DFT results

We ran HSE06 on r²SCAN geometries on an O atom (bonded to 2 In and 2 Zn; 3.29 Å from the defect) at interstitial H (charge -1; as a hydroxyl; nearest metals Ga at 2.4 Å, Zn at 2.5 Å, In at 2.5 Å, Zn at 3.0 Å and In at 3.0 Å) in low-density a-InGaZnO4 model with ρ = 4.75 g·cm⁻³ (remark: such values missed their lab check; a learned potential made the glass; it may ionize in a larger cell; metals trap two of the electrons, and in HSE06 such forms are almost never as stable as charge +1) and found that its C_Q(¹⁷O) is 2.98 MHz.